Formula; Symmetry; Case; Functional; Remark; Formation enthalpy [eV atom⁻¹]; experiment
Li2RaGeTe2Se2; Fmm2; -; DFT (PBEsol); -; -0.96; -
orthorhombic Ti5As2S; Pbam, no. 55; -; rMS-RPBEl; doubtful: it includes the strain energy of another functional's geometry; -0.98; -
monoclinic Hf2TaSe3Te3; Cm, no. 8; two-dimensional (2D) nanosheet, 1 ML; r²SCAN+D3(BJ); -; -0.93; -
orthorhombic Nb2VGe6; C222, no. 21; -; WC; doubtful: it includes the strain energy of another functional's geometry; -0.37; -
tetragonal Rb2HgO2; I4/mmm, no. 139; -; hybrid DFT (HSE06); -; -1.00; -
monoclinic InGa2TeSe2; Cm, no. 8; two-dimensional (2D) nanosheet, 1 ML; PBEsol+D3(BJ); doubtful: it includes the strain energy of another functional's geometry; -0.28; -
Ba2InTe4; P21/m; -; PET-OMAD-S (machine-learned potential); -; -1.10; -
hexagonal La2O3; P-3m1; -; DFT (r2SCAN); -; -3.76; formation enthalpy -1794 kJ/mol (A-type)
Hf2IrPd; C2/m; -; DFT (PBEsol); -; -0.82; -
ZrTaC2; Pmmn; -; BLYP; doubtful: it includes the strain energy of another functional's geometry; -0.84; -
monoclinic NbSn2Se2S4; C2/m, no. 12; -; HSE06+D3(BJ); -; -0.66; -
hexagonal Ti6AuAs2; P-62m, no. 189; -; hybrid DFT (HSE06); doubtful: it includes the strain energy of another functional's geometry; -0.69; -
triclinic LaY5AsP5; P1, no. 1; -; BEEF-vdW; doubtful: it includes the strain energy of another functional's geometry; -1.62; -
cubic La4O; Pm-3m, no. 221; -; hybrid DFT (HSE06); -; -1.11; -
monoclinic CaSn2Br6; C2/m, no. 12; -; r²SCAN-L; doubtful: it includes the strain energy of another functional's geometry; -1.38; -
monoclinic SnGeTa2O6; C2, no. 5; -; AM05; doubtful: it includes the strain energy of another functional's geometry; -2.07; -